| compound | symmetry | system | functional | remark | result |
|---|---|---|---|---|---|
| alpha-quartz SiO2 | P3221 | F on O's site next to Ge on Si's site, in its lowest form at each charge | DFT-HSE06 | not checked against measurements | lowest principal value of the elastic dipole (positive if it expands the crystal) (charge +1, Fermi level at the valence band top) -1.4 eV; middle principal value of the elastic dipole (positive if it expands the crystal) (charge +1, Fermi level at the valence band top) -0.5 eV; highest principal value of the elastic dipole (positive if it expands the crystal) (charge +1, Fermi level at the valence band top) 0.8 eV |
| interstitial O near the interface of amorphous Al2O3 on monolayer MoS2 | - | 0.2 Å into the monolayer MoS2 from interface 1, bonded to 1 S at charge 0, bonded to 1 Al + 1 S at charge -2 | HSE06+D3(BJ) | one site in one model; one charge is only metastable; includes a wider rearrangement of the stack; not converged with the cell's size; this method missed its lab check | vertical level above valence band of monolayer MoS2 (charge -2 to -1) 1.98 eV; relaxation energy after the vertical transition (charge -2 to -1) 0.25 eV; mass-weighted displacement ΔQ between the charge states (-1/-2) 1.8 amu^½ Å |
| In2O3 in the amorphous phase | - | O atom (bonded to 4 In; 3.69 Å from the defect) at interstitial H (charge +1; as a hydroxyl; nearest metals In at 2.6 Å, In at 2.7 Å, In at 2.8 Å, In at 2.9 Å and In at 2.9 Å) | LAK on r2SCAN geometries | such values missed their lab check; a learned potential made the glass | quadrupole coupling C_Q of ¹⁷O -2.01 MHz |
| molybdenum disilicide | I4/mmm, no. 139 | cleavage fracture on a (001) plane decorated with C_Si substitutional defects, C11b, C areal density 2.44 atoms/nm², i.e. 1 per 4 primitive cells of the cleavage plane, no net charge, cleavage between layers separated by 1.33 Å, symmetric Si termination | RPBE on rescaled r2SCAN geometries | not checked against measurements | change in the relaxed work of separation per C atom (its segregation energy from the crystal to the new surface, negative if it embrittles) -2.20 eV; relative change in the relaxed work of separation (from the pure crystal's) -19.4 %; relaxed work of separation (both faces together) 3.50 J/m² |
| a-InGaZnO (In:Ga:Zn = 1:3:2) | - | Ga atom (bonded to 3 O and 1 H; to 4 O without the defect; 1.85 Å from the defect) at an O vacancy holding one H (charge +1; as H on metal; the missing O was bonded to 2 Ga and 1 Zn; nearest metals Ga at 1.8 Å, Ga at 1.9 Å, Zn at 2.2 Å, Ga at 2.9 Å and Zn at 3.4 Å) | HSE06 on r2SCAN geometries | such values missed their lab check; a learned potential made the glass; the sign means little, as η is near 1 | quadrupole coupling C_Q of ⁷¹Ga -40.4 MHz |
| amorphous In-Ga-Zn oxide (In:Ga:Zn = 1:2:1) | - | Ga atom (bonded to 4 O; 3.13 Å from the defect) at an O vacancy holding two H (charge 0; as two H on metals; the missing O was bonded to 2 Ga and 1 Zn; nearest metals Ga at 1.7 Å, Zn at 2.6 Å, Ga at 2.6 Å, Ga at 3.1 Å and Ga at 3.1 Å) | DFT-r2SCAN | such values missed their lab check; a learned potential made the glass; includes a lasting rearrangement of the glass | quadrupole coupling C_Q of ⁷¹Ga 8.0 MHz; field-gradient asymmetry η 0.07 |
| Si on Ga's site near the interface of SiO2 on the polar faces of GaN | - | 3.3 Å into the GaN from interface 1, the Ga face, (0001), of GaN against SiO2, at a site bonded to 4 N | HISS | one site in one model; shallow levels aren't counted | stable charge with the Fermi level at the VBM of GaN 1 e; stable charge with the Fermi level at the CBM of GaN 0.00 e |
| SiH2CH3 on NiSi(111) (Ni/Si termination) precovered by N,N′-dimethylacetamidinate at 1.9 per nm² | - | 1.54 nm² cell, Me-amd: N,N'-dimethylacetamidinate | rev-vdW-DF2 | the layer rearranges into a higher form than its reference, and a lower one may exist; the search may have missed a lower arrangement of the layer | shortest bond from adsorbate Si to surface Si 2.36 Å; C-H bond length within the adsorbate 1.10 Å; C-Si bond length within the adsorbate 1.90 Å; longest Si-H bond length within the adsorbate 1.51 Å |
| O2 adsorbed on bare Ni(100) | - | coverage 1.04 per nm², intact | vdW-DF2 | at best metastable, as a reacted form is lower in r2SCAN+rVV10 | shortest bond from adsorbate O to surface Ni 2.12 Å |
| gaseous TiI4 | - | name: titanium tetraiodide | G0W0@ωB97X-D3(BJ)//ωB97X-D3(BJ) | not checked against measurements | binding energy of occupied level 1 (counted from the highest, with levels of like energy grouped) 9.5 eV; binding energy of occupied level 2 (counted from the highest, with levels of like energy grouped) 10.7 eV; binding energy of occupied level 3 (counted from the highest, with levels of like energy grouped) 10.9 eV; binding energy of occupied level 4 (counted from the highest, with levels of like energy grouped) 11.1 eV; binding energy of occupied level 5 (counted from the highest, with levels of like energy grouped) 12.1 eV; binding energy of occupied level 6 (counted from the highest, with levels of like energy grouped) 21.0 eV |
| bare (010)-oriented β-Ga2O3 surface | - | surface Ga atom (bonded to 3 O, and to Cl of the adsorbate; 0.1 Å below the adsorbate-free surface's top heavy atom; one of 2 alike) beside reacted MoO2Cl2 (split into ClMoO2 (on Ga and O) and Cl (on Ga)), coverage = 0.73/nm2 | r2SCAN ΔSCF on r2SCAN+rVV10 geometries | its lab check passed, but had no case like this; the surface is metastable, as it has a lower form; its calibration, in a metal, may not carry over; other products may be lower | core-level Ga 2p3/2 binding energy (from the vacuum level of the adsorbate-free surface, calibrated to one measured line) 1123.75 eV |
| amorphous oxide of In and Zn in the atomic ratio 1:3 | - | O atom (bonded to 2 In and 2 Zn; 2.60 Å from the defect) at an O vacancy holding one H (charge -1; as H on metal; the missing O was bonded to 2 In and 1 Zn; nearest metals Zn at 1.9 Å, In at 2.1 Å, In at 2.2 Å, Zn at 2.6 Å and Zn at 2.9 Å) | HSE06 on r2SCAN geometries | such values missed their lab check; a learned potential made the glass; it may ionize in a larger cell; metals trap two of the electrons, and in HSE06 such forms are almost never as stable as charge +1 | quadrupole coupling C_Q of ¹⁷O 1.81 MHz |